In-Ga-Zn oxide (amorphous, 1:1:2 metal atomic ratio), O atom (bonded to 1 In, 2 Ga and 1 Zn at 1.94 to 2.22 Å), sample 1, generated by quenching, no defect introduced
functional: LAK on r2SCAN geometries
remark: such values missed their lab check; a learned potential made the glass
quadrupole coupling C_Q of ¹⁷O: -1.31 MHz

gas-phase dissociative ionization e⁻ + SnMe2(OH) → SnMe2⁺ + OH + 2 e⁻
functional: ωB97M-V//ωB97X-D3(BJ)
remark: not checked against measurements
thermochemical threshold energy at 0 K: 10.47 eV

cyclo[C(C(C)(CH3))CHCHC(CH2)CHCH]_ad + O_ad → cyclo[C(C(C)(CH3))CHCC(CH2)CHCH]_ad + OH_ad on the (0001) surface of Ru
functional: RPBE//rev-vdW-DF2
activation barrier from the separately adsorbed reactants: 1.90 eV

gaseous Sn(NEtMe)3, name: tris(ethylmethylamido)tin
functional: B2GP-PLYP-D3(BJ)//ωB97X-D3(BJ)
remark: not checked against measurements; the ion is at best metastable
adiabatic ionization energy: 6.00 eV

amorphous InGaZnO4, In atom (neighbours O at 2.03, 2.16, 2.22 and 2.32 Å; H at 1.89 and 2.45 Å; nearest metal In at 3.13 Å; 1.89 Å from the defect) at an O vacancy holding two H (charge 0; as two H on metals; the missing O was bonded to 2 In and 1 Zn; nearest metals In at 2.0 Å, In at 2.4 Å, Zn at 3.2 Å, Ga at 3.3 Å and Ga at 3.6 Å)
functional: HSE06 ΔSCF on r2SCAN geometries
remark: not checked against measurements; a learned potential made the glass
core-level In 3d binding-energy shift (relative to its element's mean in the defect-free film): 0.06 eV

hydroxylated monoclinic HfO2(-111), with 2.3 terminal OH and 2.3 bridging OH per nm², band of the Hf-O stretch of OH bonded to Hf (mixed with the torsion of OH bonded to Hf; one mode per cell) at the reacting site before the step OH* + CF3COOH → O2CCF3* + H2O, 1.3 nm² cell
functional: GGA-PBEsol
remark: not checked against measurements
infrared intensity (per cell, field normal to the surface): 29 km/mol

N at the Σ13 (320)[001] symmetric tilt grain boundary in fcc Cu, 1.45 solute atoms per nm²
functional: GGA-PBEsol
remark: the same calculation in r2SCAN missed its lab check
segregation energy from its most stable site in bulk Cu (negative if bound) (most stable site): -0.79 eV

Ag at the Σ9 (221)[1-10] symmetric tilt grain boundary in bcc Mo, substituting for Mo, 1.12 solute atoms per nm²
functional: r²SCAN
shortest Ag-Mo distance: 2.59 Å
Bader charge of the Ag solute: -0.76 e
expansion normal to the boundary, relative to the clean one: 0.02 Å

Ir(111) slab with a p(2×2) array of O adatoms in threefold fcc positions (¼ monolayer), Cl atom (bonded to W; Cl-W 2.26 Å; one of 2 alike) of intact adsorbed WCl5, adsorbate coverage of 0.98 per nm²
functional: PBEsol ΔSCF on r2SCAN+rVV10 geometries
remark: its lab check passed, but had no case like this; a bond of the surface opens
core-level Cl 2p3/2 binding energy (from the Fermi level, calibrated to one measured line): 198.18 eV

gas-phase dissociative ionization e⁻ + AlCl3(NMe3) → AlCl2(NMe3) + Cl⁺ + 2 e⁻
functional: r2SCAN-D4//ωB97X-D3(BJ)
remark: not checked against measurements
thermochemical threshold energy at 0 K: 18.32 eV

Rh2Si (space group Pnma), (100) surface, outer planes as cut: Rh/Rh/Rh/Si at depths of 0.0/0.3/1.0/1.3 Å, axes: 5.5 × 3.9 × 7.4 Å
functional: rev-vdW-DF2
remark: not checked against measurements
work function: 4.59 eV

gas-phase dissociative ionization e⁻ + SiMe2Br2 → SiMeBr2 + CH3⁺ + 2 e⁻
functional: ωB97M-V//ωB97X-D3(BJ)
remark: not checked against measurements
thermochemical threshold energy at 0 K: 13.71 eV

bare NiSi(010), in the setting Pnma, whose b is the shortest axis, Cl atom (bonded to Si of the surface) of reacted SiH3Cl (split into SiH3 (on Ni and Si) and Cl (on Si)), coverage 0.89 per nm²
functional: r2SCAN ΔSCF on r2SCAN+rVV10 geometries
remark: its lab check passed, but had no case like this; the thin slab distorts; the surface is metastable, as it has a lower form; other products may be lower
core-level Cl 2p3/2 binding energy (from the Fermi level, calibrated to one measured line): 198.76 eV

Sn_2 on low-temperature (α) cristobalite SiO2(101), 4.9 F·nm⁻², most favorable lying-down configuration
functional: r2SCAN+rVV10
remark: the flat form isn't level
shortest Sn-Sn distance within the cluster: 2.76 Å
shortest distance to a surface O atom: 3.45 Å
net Bader charge on the cluster: 0.09 e
net Hirshfeld spin moment on the cluster: 1.9 μB
adhesion energy against the free cluster frozen in this shape (positive if bound): 0.29 eV

Mg/Hf co-substituted wurtzite GaN with cation-site fractions of 16.7% Mg and 16.7% Hf, (0001) epitaxial film, -2% biaxial strain, alloy modeled by one Ga32Mg8Hf8N48 SQS
functional: HSE06 on r2SCAN+rVV10 geometries
remark: this method missed its lab check
calculated band gap (counting any defect levels): 2.92 eV

the reaction cyclo[C(CH2CH3)(O)CHCCHCH]* → cyclo[C(CH2CH3)(O)CCCHCH]* + H* on Rh(211)
functional: harmonic transition-state theory on optB88-vdW//rev-vdW-DF2
remark: the same calculation in rev-vdW-DF2 missed its lab check on barriers
log10 of the forward rate constant in s⁻¹ (200 °C): 8.2
log10 of the forward rate constant in s⁻¹ (300 °C): 9.2
log10 of the forward rate constant in s⁻¹ (400 °C): 9.9
log10 of the backward rate constant in s⁻¹ (300 °C, per site at unit coverages): 6.4